Calculated properties

r2SCAN meta-GGA run on ZnO (P63mc), Ni migration by the vacancy mechanism, wurtzite, on Zn's site, paired with a vacancy of Zn, charge -2, unpaired electrons: 2 finished: migration barrier (within the (0 0 1) plane) = 0.96 eV, top of the highest hop in which the guest moves = 0.77 eV, upper bound on the migration barrier (in all three dimensions) = 1.03 eV
RPA+ on HSE06's orbitals run on monoclinic HfO2, P interstitial migration, net charge +5 (remark: this method missed its lab check) finished: migration barrier (within the (1 0 0) plane) = 2.50 eV
HSE06 hybrid DFT run on ordered zinc-blende InGaAs2, Zn interstitial migration, doubly positive finished: migration barrier (within the (0 0 1) plane) = 0.72 eV
RPA+ on HSE06's orbitals run on α-quartz GeO2, N–vacancy pair moving on the O sublattice, singly negative (remark: At the highest saddle the closed shell isn't the lowest electronic state; this method missed its lab check) finished: migration barrier (in all three dimensions) = 3.58 eV
r²SCAN on a learned potential's paths run on LuAuAl intermetallic (P-62m), Au vacancy diffusion, path: the easiest finished: migration barrier = 2.85 eV
r²SCAN on a learned potential's paths run on Na2Ho2B2TeO10 (P2_1/c), Na vacancy diffusion, ion charge: 1, path: the easiest finished: migration barrier = 0.80 eV
r2SCAN meta-GGA run on tetragonal SrTiO3, N interstitial migration, singly negative (remark: this method missed its lab check) finished: migration barrier (in all three dimensions) = 1.26 eV
RPA+ on r²SCAN's orbitals run on monoclinic ZrO2, He interstitial migration, net charge 0 (remark: this method missed its lab check) finished: migration barrier (within the (1 0 0) plane) = 1.67 eV
r2SCAN meta-GGA run on corundum Al2O3, Mg–vacancy pair moving on the Al sublattice, net charge -4 (remark: 1 of the search's elastic bands or relaxations gave no result, which could hide a lower path; The guest and the vacancy have formal charges of one sign, so they may repel, and be kept together only by the definition; this method missed its lab check) finished: migration barrier (within the (0 0 1) plane) = 2.53 eV
CCSD(T) embedded in RPA+ run on BAs, Ta migration by the interstitial mechanism, zinc-blende, charge +1 (remark: HSE06's own value at that k-point differs by 0.32 eV from that with the cell's usual sampling, so the defect's levels disperse or its state differs; The region's orbitals weren't clearly set apart from the rest in both structures, so the two regions may not be alike; The program warned of embedding_orbital_count_uncertain; this method missed its lab check) finished: migration barrier (in all three dimensions) = 2.94 eV
RPA+ on HSE06's orbitals run on InP, Se migration by the vacancy mechanism, zinc-blende, on P's site, paired with a vacancy of P, charge 0 (remark: The program warned of gap_may_close; this method missed its lab check) finished: migration barrier (in all three dimensions) = 2.22 eV
HSE06 hybrid DFT run on β-Si3N4, Sn interstitial migration, doubly positive (remark: this method missed its lab check) finished: migration barrier (along [0 0 1]) = 0.09 eV